HSE03 predicts that PtCoLaSi2 [P4/nmm] has a density of states within about 0.2 eV of the Fermi energy of 0.439 states/eV per atom, a spin polarisation near the Fermi level of -7.15 % and a largest local spin magnetic moment μ_spin of 1.075 Bohr magnetons. r2SCAN meta-GGA gives Ni3Pd3Ge2Si2 [Cm] a ⟨dNN⟩ (Pd site, 11-fold coordination) of 2.728 Å. optB88-vdW gives GePb5C5Sn [Pmm2] a theoretical bandgap of 0.00 eV. HSE06+BSE gives CaTiPb2O6 [F-43m] a median energy of optical excitations of 6.020 eV. r2SCAN meta-GGA gives Hf4Ca3SrSb8 [R-3m] (pressure: 4 GPa) a relative volume variation of -5.853 %. DFT (PBEsol) predicts that W3Se3S2Te [Cm] (+6.75% shear strain between [100] and [010]) has a harmonic average of the effective mass of holes over crystal directions of 0.901 m_0. DFT (PBEsol) predicts that Cr3Fe5 [Cmmm] (remark: doubtful) has a density of states within about 0.2 eV of the Fermi energy of 1.089 states/eV per atom, a spin polarisation near the Fermi level of -18.93 %, a largest local spin magnetic moment μ_spin of 0.960 Bohr magnetons, a magnetocrystalline anisotropy energy (positive for an easy axis) of 0.024 meV per atom, a K_MCA (> 0 for an easy axis) of 0.361 MJ/m³ and an atomic orbital magnetic moment (most magnetic element) of 0.029 Bohr magnetons. DFT (PBEsol) gives Bi4Pt4Zr2Hf [I-42m] (+3.38% shear deformation between [100] and [001]) a total energy per atom referenced to zero strain of 3.891 meV per atom and a τ_shear of 1.529 GPa. LAK gives Sc3RuIr2Pb3 [P-62m] (remark: doubtful) a density of states within about 0.2 eV of the Fermi energy of 0.427 states/eV per atom. WC gives Mg5TeSe4 [Immm] (+1% biaxial strain in the (100) plane) a theoretical smallest valence-to-conduction band gap at the same k-point of 0.789 eV. MS0 predicts that Ni6NbSi [P4/mmm] (remark: doubtful: it includes the strain energy of another functional's geometry) has a formation enthalpy of -0.30 eV/atom. HSE06 hybrid DFT gives TiLiTl2Cl6 [P-3m1] a total magnetic moment per atom of 0.10 μB/atom. r2SCAN meta-GGA predicts that ZrNaPO5 [C2/c] (biaxial ε∥ = +2.4%, (001) plane) (remark: doubtful) has a me* of 1.55 m_0. HSE06 hybrid DFT predicts that Rb2ZnGeSe4 [I-42m] has an atomic volume of 29.1 Å³/atom. DFT (PBEsol) predicts that stannite Cu2ZnSiTe4 [I-42m] has an atomic volume of 26.0 Å³/atom. DFT (PBEsol) predicts that Zn3Ni [I4/mmm] (keeping the NiAu3 lattice) (remark: doubtful: the average over energy may be far from the value at the Fermi level itself, and can even change the other way) has a density of states within about 0.2 eV of the Fermi energy of 0.414 states/eV per atom.